crystal & system & theory & remark & result \\
\hline
amorphous SiO₂ with 4.1 OH/nm² & reaction O-[C4H12NSi]* + Hf(NMe2)4 → O-Hf(NMe2)3* + [C4H12NSi]NMe2 (Hf(NMe2)4 = tetrakis(dimethylamido)hafnium) at a full inhibitor layer of bis(dimethylamino)dimethylsilane (bound by SiMe2(NMe2)2 + H* → SiC4H12N* + C2H7N; 2.1 per nm²), less one molecule per cell,, lateral cell area: 1.45 nm² & HSE06-D3(BJ)//r2SCAN+rVV10 & not checked against measurements; one patch of a glass that a learned potential made; the reference layer relaxed to a lower form; the slab has a lower form & apparent activation energy relative to the separated reactants 0.83 eV; activation energy E_a referenced to the adsorbed state 1.74 eV; ΔE_rxn (separated reactants → adsorbed products) -0.81 eV; reaction energy to the fully separated products, referenced to the separated reactants -0.42 eV \\
clean Ru(0001) surface & reaction MoCl5 → MoCl5* (between the inhibitors) at a full inhibitor layer of butanethiol (bound by BuSH → C4H9S* + ½ H2; 5.7 per nm²), less one molecule per cell,, lateral cell area: 1.57 nm² & optB88-vdW//r2SCAN+rVV10 & not checked against measurements; the inhibitors move aside, over an unknown barrier; the top may be a constrained point on the way into the layer & apparent activation energy relative to the separated reactants -1.60 eV \\
clean W(110) surface & reaction Hf(NMe2)4 → C8H23HfN4* + H* (by C-H scission; Hf(NMe2)4 = tetrakis(dimethylamido)hafnium) at a full inhibitor layer of 1,2,4-triazole (bound by triazole → C2H3N3*; 2.7 per nm²), lateral cell area: 1.48 nm² & r2SCAN+rVV10 & not checked against measurements & apparent activation energy relative to the separated reactants -1.02 eV; activation energy E_a referenced to the adsorbed state 0.28 eV; shift of the transition-state energy by the inhibitor, inhibited less uninhibited surface, each at its best site 2.59 eV; ΔE_rxn (separated reactants → adsorbed products) -1.61 eV \\
amorphous Si₃N₄ with surface densities of 4.3 NH₂ and 4.3 NH per nm² & reaction N-H* + Hf(NMe2)4 → N-Hf(NMe2)3* + HNMe2 (Hf(NMe2)4 = tetrakis(dimethylamido)hafnium) at a full inhibitor layer of 1,2,4-triazole (bound by triazole + NH2* → C2H2N3* + NH3; 3.4 per nm²), less one molecule per cell,, lateral cell area: 1.16 nm² & rev-vdW-DF2//r2SCAN+rVV10 & not checked against measurements; its edge-sharing tetrahedra may be unusually reactive; one patch of a glass that a learned potential made; the slab has a lower form & apparent activation energy relative to the separated reactants 0.11 eV; activation energy E_a referenced to the adsorbed state 1.17 eV; shift of the transition-state energy by the inhibitor, inhibited less uninhibited surface, each at its best site 0.74 eV; ΔE_rxn (separated reactants → adsorbed products) -0.04 eV; reaction energy to the fully separated products, referenced to the separated reactants -0.16 eV \\